Computed values

| compound | space group | case | method | remark | result |
|---|---|---|---|---|---|
| unsupported (100) nanosheet comprising 6 cationic layers of orthorhombic Pca21-ZrO2 | - | clean slab at +3% equibiaxial strain, polar axis along [001] | r²SCAN on r²SCAN+rVV10 geometries | not checked against measurements | energy of the equally strained parent crystal relative to the unstrained bulk monoclinic (P21/c) phase 120.0 meV per cation |
| monoclinic ZrO2 (P21/c) alloyed with Ce at 6.25% of the metal sites | - | film constrained in plane to the (111) net of the polar phase, biaxially strained by -3%, own lowest-energy orientation, alloy modeled by one Zr30Ce2O64 SQS | HSE06 on r²SCAN+rVV10 geometries | not checked against measurements | computed VBM–CBM gap (counting any defect levels) 4.11 eV |
| aqueous-phase reaction between HF2⁻ and SiH3–OSiH3 (hydrogen silsesquioxane cluster model) that breaks the Si–O bond | - | 1 M etchant, 3 more waters treated explicitly, associative channel | LC-ωPBE-D3(BJ)/SMD//B3LYP-D4 | this method missed its lab check; the change with temperature is unreliable | base-10 logarithm of the per-bond Eyring rate in s⁻¹ at 80 °C and an etchant concentration of 1 mol L⁻¹ 2.0 |
| wurtzite AlN co-doped with Mg (16.7% of cation sites) and Zr (16.7% of cation sites) | - | zero stress, single Al32Mg8Zr8N48 SQS, homogeneous polarization switching via the nonpolar h-BN-like phase | r²SCAN+rVV10 | not checked against measurements | polarization switching barrier 107.4 meV per formula unit; total energy change on polarization reversal with the dopant configuration frozen -6.0 meV per formula unit; Psp (half the switching charge along c) 114.9 μC cm⁻² |
| F-terminated amorphous Al2O3 (7.2 F nm⁻²) | - | Al atom (bonded to 2 C, and to F of the surface) of intact adsorbed AlMe3, coverage = 0.90/nm2 | PBEsol ΔSCF on r²SCAN+rVV10 geometries | its lab check passed, but had no case like this; one small patch, and a learned potential made the glass; the surface is metastable, as it has a lower form; partly dissociated, with a bond stretched by over 18%; its calibration, in a metal, may not carry over; at best metastable, as a reacted form is lower; a bond of the surface opens | aluminum 2p3/2 ionisation energy referred to the adsorbate-free surface's vacuum level after calibration against a single measured line 80.51 eV |
| a-InGaZnO4 | - | metal with a share of the trapped electrons at an O vacancy (charge 0) | HSE06 on r²SCAN geometries | such values missed their lab check, which had only other elements; a learned potential made the glass; some sites may ionize in a larger cell; some sites include a lasting rearrangement of the glass | absolute value of C_Q(¹¹⁵In), averaged over 50 In-occupied sites 264 MHz; magnitude of the ¹¹⁵In NQCC C_Q, lowest of 50 In-occupied sites 78 MHz; largest ¹¹⁵In NMR quadrupolar coupling magnitude C_Q among 50 sites where the atom in question is indium 612 MHz; 1σ scatter of absolute ¹¹⁵In C_Q values over 50 sites occupied by In 104 MHz; average magnitude of C_Q = e²qQ/h for ¹¹⁵In over the 12 sites with In–O coordination number 3 308 MHz; average magnitude of C_Q = e²qQ/h for ¹¹⁵In over the 29 sites with In–O coordination number 4 246 MHz |
| 4-layer stack of H-MoTe2 in AbA BcB AbA BcB stacking | - | notation starts at the bottom, capitals mark anions, charge added by symmetric dual gating, carriers thermalized at 300 K, structure kept fixed | rev-vdW-DF2 with spin-orbit coupling | not checked against measurements | fraction of the added charge held by layer 3 from the bottom with the stack doped to 1×10¹³ electrons per cm² 0.38; fraction of the added charge held by layer 4 from the bottom with the stack doped to 1×10¹³ electrons per cm² 0.15; fraction of the added charge held by layer 1 from the bottom with the stack doped to 3×10¹³ electrons per cm² 0.24; fraction of the added charge held by layer 2 from the bottom with the stack doped to 3×10¹³ electrons per cm² 0.25; fraction of the added charge held by layer 3 from the bottom with the stack doped to 3×10¹³ electrons per cm² 0.32; fraction of the added charge held by layer 4 from the bottom with the stack doped to 3×10¹³ electrons per cm² 0.18 |
| wurtzite Al0.75Sc0.25N with Y on 16.7% of the cation sites | - | (0001) film at +3% biaxial strain, one quasi-random Al28Sc12Y8N48 cell, uniform polarization reversal through the layered hexagonal structure | r²SCAN+rVV10 | - | Psp (half the switching charge along c) 78.3 μC cm⁻²; average displacement of the anions with respect to the cations 0.778 angstrom; average effective charge carried by an anion during switching -3.14 e |
| single Ru adatom on θ-TaN(0001), with a full layer of NH in the places of the next N | - | unreacted on the surface | RPBE | the same calculation in r2SCAN+rVV10 missed its lab check; an idealized termination | adatom binding energy Eb, free-atom reference (positive = bound) 1.81 eV |
| gas-phase reaction cyclo[C(CHCH2)CHCHCHCHCH] → cyclo[C(CHCH)CHCHCHCHCH] + H | - | - | a collision-limit estimate on ωB97M-V//PBE0-D3(BJ) with Lindemann falloff | not checked against measurements | log10 of the upper-bound first-order rate constant (s⁻¹) at 300 °C under 100 Pa of N2 -25.4 |
| the gas-phase ligand exchange Ir(acac)(CO)2 + Zn(C2H5)2 → Ir(C2H5)(CO)2 + Zn(C2H5)(acac) | - | acac: acetylacetonate | ωB97X-D3(BJ) | - | transition-state entropy at 298 K and 1 bar (relative to the separated reactants, singlet path) -192.3 J/(mol K); zero-point contribution to the transition-state enthalpy (relative to the separated reactants, singlet path) 1.3 kJ/mol |
| SiO2(101) (α-cristobalite, single SiOH: 4.9 nm⁻²) | - | surface O atom (bonded to H and Si, and to Mg of the adsorbate; donating an H bond to Cl; level with the adsorbate-free surface's top heavy atom; one of 2 alike) beside the adsorbed product of the step Mg-O-H* + HfCl4 → Mg-O-HfCl3* + HCl (earlier: MgCp2 binds at O-H and loses Cp as CpH, then H2O replaces the grafted group's Cp with OH, releasing CpH), coverage = 0.61/nm2 | HSE06 ΔSCF on r²SCAN+rVV10 geometries | its lab check passed, but had no case like this; the product may have lower forms | oxygen 1s ionisation energy referred to the adsorbate-free surface's vacuum level after calibration against a single measured line 539.10 eV; O 1s core-level shift with respect to the substrate line 1.15 eV |
| 4H-SiC | - | interstitial hydrogen atom (H(i)), 4H polytype, charge 0, spin 1/2, about C3v symmetry, nucleus: H with 3 Si at 1.94 Å and 3 C at 2.09 to 2.10 Å, part of the defect and with the most spin | DD-PBE0 on HSE06 geometries | this charge is never the stable one | A_iso(¹H) 1013 MHz; ¹H anisotropic hyperfine constant b (A∥ = a + 2b) 0.07 MHz; net unpaired spin inside the atomic Voronoi polyhedron 0.463 electrons |
| perovskite SrTiO3:Zr (1 Zr_Ti per 4 f.u.) | - | (110) epilayer on SrRuO3 with no strain relaxation, space group P1, pseudocubic axes chosen so that a ≤ b | PBEsol on r²SCAN+rVV10 geometries | not checked against measurements; for one orientation of the dopants | average a-axis dynamical effective charge of strontium 2.52 e; average Born dynamical charge of Sr along b 2.53 e; average Born effective charge of Sr along the c axis 2.55 e; average a-axis dynamical effective charge of zirconium 6.53 e; average Born dynamical charge of Zr along b 6.47 e; average Born effective charge of Zr along the c axis 6.64 e |
| the aqueous cleavage of the Sn-O bond of Sn(OH)3-OSn(OH)2CH3 (a cluster model of a tin-oxo resist) by HF | - | 3 further explicit waters, etchant at 1 mol/L, a path on which the metal first binds the new group | ωB97M-V/C-PCM//B3LYP-D4 | this method missed its lab check; includes the metal's uptake of water; the metal may hold too few waters; forms with a further bridge, which can be much lower, were left out | complexation free energy at 25 °C (reactant complex minus separated reactants) -12.0 kJ/mol; ΔG of TS1 for Sn-F bond formation at 25 °C with respect to the separate reactants -4.3 kJ/mol; ΔG of the first intermediate (bond unbroken, new non-aqua ligand on the metal) vs. separated reactants at 25 °C -75.5 kJ/mol; TS2 free energy referenced to the free reactants (H-transfer step, T = 25 °C) -33.5 kJ/mol; ΔG(separated reactants → Int2) at 25 °C, with the bond still intact and a new ligand other than water on the metal -84.0 kJ/mol; product-complex free energy at 25 °C, referenced to the free reactants -41.8 kJ/mol |
| Br-doped β-Ga2O3 (C2/m, 2.78% of O sites substituted, 1.6×10²¹ cm⁻³) | - | periodic array of neutral dopants, site beside 3 Ga (1 of them tetrahedral), at the undoped r2SCAN lattice, no spin-orbit coupling | HSE06 on r²SCAN geometries | not checked against measurements; forms that distort the whole host were lower | no. of mobile electrons per dopant atom 1 |
| wurtzite GaN | P63mc, hexagonal | iron-on-gallium substitution (Fe(Ga)) | r²SCAN with HSE06 band edges | this method missed its lab check on levels | zero-phonon transition energy for electron capture by the q = +1 defect 2.68 eV; relaxation energy for electron capture in charge state +1 0.42 eV; mean energy of the phonons coupled to electron capture by a center of charge +1 75 meV; lower bound on the electron–phonon coupling strength (Huang–Rhys S) for electron capture at defect charge +1 5.5; classical barrier for nonradiative electron capture in the +1 charge state 3.08 eV; 300 K emission peak width (FWHM) for capture of a CBM electron by the +1 charge state 0.44 eV |
| SnTaS2 | P63/mmc | r2SCAN structure | LAK | - | vF (Fermi-surface average) 9.62 ×10⁵ m/s |
| CH3 on Si(100)-(2×1) with each dimer atom capped by a single H | - | coverage 0.85 per nm², reacted: CH4 (with H from the surface, unbound) | rev-vdW-DF2//r²SCAN+rVV10 | not checked against measurements; other products may be lower | reactive chemisorption energy, gas-phase reference (negative = exothermic) -1.44 eV |
| an extra Ru atom in amorphous W36Si14N50 | - | relaxed from the largest voids, mean over sites | PBEsol on r²SCAN geometries | not checked against measurements; a learned potential made the glass; the glass settled further at some sites | solution energy relative to bulk Ru 0.68 eV |
| gas-phase ion-pair formation e⁻ + InH3(NMe3) → InH2(NMe3)⁺ + H⁻ + e⁻ | - | - | CCSD(T)//ωB97X-D3(BJ) | not checked against measurements | thermodynamic threshold (T = 0 K) 7.89 eV |
| gas-phase reaction Ru(EtCp)2 → Ru(EtCp) + EtCp | - | - | r²SCAN-D4//PBE0-D3(BJ) | not checked against measurements | DH_298 (bond dissociation enthalpy) 566.2 kJ/mol |
| SiH2(NHtBu)2 adsorbed on bare C54-TiSi2(001) | - | coverage 0.64 per nm², reacted: split into SiC8H21N2 (on Si and Ti) and H (on Si), 1 Si-H bond opened | rev-vdW-DF2 | not checked against measurements; the thin slab distorts; the surface is metastable, as it has a lower form; other products may be lower | reactive chemisorption energy, gas-phase reference (negative = exothermic) -2.05 eV |
| rutile SnO2 | - | hydrogen-on-oxygen substitution (H(O)), charge state +1, free-carrier scattering neglected, defect concentration 1 × 10²⁰ cm⁻³, directionally averaged | r²SCAN + T-matrix and Boltzmann transport | this method missed its lab check on dopants that give free carriers; the defect's scattering is probably a little low; rough, as a distortion around the defect is nearly unstable | κL (300 K, defect IFC perturbation only) 30.2 W/(m·K) |
| the gas-phase dissociative ionization e⁻ + WCl2Br3 → WCl2Br2 + Br⁺ + 2 e⁻ | - | - | B2GP-PLYP-D3(BJ)//ωB97X-D3(BJ) | not checked against measurements | thermodynamic threshold (T = 0 K) 13.96 eV |
| the gas-phase reaction NbCl5(PMe3) → NbCl5 + PMe3 | - | - | a collision-limit estimate on ωB97M-V//PBE0-D3(BJ) | not checked against measurements | common logarithm of an upper bound on the high-pressure-limit rate constant in s⁻¹ at 200 °C 4.1; common logarithm of an upper bound on the high-pressure-limit rate constant in s⁻¹ at 300 °C 6.5; common logarithm of an upper bound on the high-pressure-limit rate constant in s⁻¹ at 400 °C 8.2 |
| isolated system of one neutral manganese atom and one neutral bismuth atom | - | lowest of the calculated electronic states | scalar-relativistic r²SCAN | - | excitation energy from the lowest to the next electron configuration found at 2 Å 0.39 eV; excitation energy from the lowest to the next electron configuration found at 2.2 Å 0.49 eV; excitation energy from the lowest to the next electron configuration found at 2.4 Å 0.47 eV |
| native oxide of tungsten, modeled as amorphous WO3 with 4.1 OH per nm² | - | reaction [C4H10O3P]* + Ru(tmm)(CO)3 → [C4H10O3P]Ru(tmm)(CO)2* + CO (Ru(tmm)(CO)3 = tricarbonyl(trimethylenemethane)ruthenium) at a full inhibitor layer of butylphosphonic acid (bound by BuPO3H2 + OH* → PC4H10O3* + H2O; 1.4 per nm²), cell footprint 1.46 nm², gas pressure set to 10 Pa | transition-state theory on HSE06-D3(BJ)//r²SCAN+rVV10 | not checked against measurements; a structure isn't fully relaxed; from a constrained structure, not a true saddle; its electronic state is in doubt; may be too low, as electrons probably enter the slab's coarsely sampled conduction band; one patch of a glass that a learned potential made; with estimated vibrations | log10 of the net rate per site in s⁻¹ at 150 °C, ignoring competing reactions -21.7; log10 of the net rate per site in s⁻¹ at 250 °C, ignoring competing reactions -17.8; log10 of the net rate per site in s⁻¹ at 350 °C, ignoring competing reactions -15.1 |
| an O vacancy near the interface of amorphous Al2O3 on amorphous InGa3Zn2O8 | - | 2.6 Å into the amorphous InGa3Zn2O8 from interface 1, total charge +1, reaction: H in the O vacancy → the vacancy + H on a nearby anion | r²SCAN + harmonic transition-state theory | one path at one site in one model; only H's modes are counted; no tunnelling; not checked against measurements | deuterium kinetic isotope effect (kH/kD) on the forward rate constant at 125 °C 1.9; deuterium kinetic isotope effect (kH/kD) on the forward rate constant at 400 °C 1.6 |
| an isolated pair of neutral Nb and W atoms | - | lowest electronic state found | scalar-relativistic r²SCAN | - | highest occupied molecular orbital energy at a separation of 1.4 Å -3.30 eV; highest occupied molecular orbital energy at a separation of 1.5 Å -3.58 eV; highest occupied molecular orbital energy at a separation of 1.6 Å -3.91 eV; highest occupied molecular orbital energy at a separation of 1.8 Å -4.19 eV; highest occupied molecular orbital energy at a separation of 2 Å -4.11 eV |
| clean (110) surface of tungsten | - | one impact of a neutral 25 eV Ar atom, incident at 90° to the surface plane, undeflected path 1.57 Å from one W and 1.69 Å from a second, both in the topmost layer, target temperature 0 K, depth increasing inward from the highest host atom | r²SCAN molecular dynamics | one trajectory, not a mean | E_kin,slab(t = 35 fs) 1.68 eV; E_kin,slab(t = 61.9 fs) 13.34 eV; E_kin,slab(t = 78.2 fs) 9.26 eV; E_kin,slab(t = 91.7 fs) 7.73 eV; E_kin,slab(t = 117.5 fs) 7.28 eV; E_kin,slab(t = 130.5 fs) 5.69 eV |
| V_O + H near the interface of a-HfO2 on a-In2O3 | - | 5.4 Å into the a-HfO2 from interface 1 | DFT-r2SCAN | one site in one model; a nearby site is lower; a lower state of another sort isn't counted; a lower structure may be missing; the passivant doesn't stay bonded at the defect; includes a wider rearrangement of the stack; not checked against measurements | defect passivation energy, H2 molecule reference, mid-gap Fermi level of amorphous In2O3 (negative = energy released) -2.80 eV |